[r²SCAN+rVV10] SiMe3(OMe) adsorbed on bare TiN(100), not dissociated, surface concentration 0.86E14 cm-2: shortest bond from adsorbate O to surface Ti = 2.38 Å, largest Si-O bond length change upon adsorption = 0.036 Å, largest C-O bond length change upon adsorption = 0.022 Å, largest Si-C bond length change upon adsorption = 0.012 Å